DFT-PBEsol gives TaOBr₃ (No. 11) a volume of 34 Å³/atom.
r2SCAN+rVV10 gives La₅PdSe₄ (No. 139) a volume of 28 Å³/atom.
DFT-HSE06 gives K2Li4Lu4O9 (C2/m) a volume of 13 Å³/atom.
DFT-r2SCAN predicts that Ca2AgCuO4 (Cmce) has a volume of 13 Å³/atom.
DFT-r2SCAN predicts that Gd₃W₂P₃N₁₂ (No. 230) has a volume of 11 Å³/atom.
r2SCAN+rVV10 gives Cs₂ZnSnTe₄ (No. 121) a volume of 38 Å³/atom.
r2SCAN+U gives NaCuF2 (R-3m) a volume of 14 Å³/atom.